crystal & system & theory & remark & shortest bond from adsorbate C to surface Ti [Å] & longest C-H bond length within the adsorbate [Å] \\
\hline
CH₃ adsorbed on an aluminum-terminated Al₃Ti(110) slab precovered with 17.9 titanium atoms per nm² & supercell area of 1.4 nm² & rev-vdW-DF2 & the program warned about an electronic state & 2.33 & 1.12 \\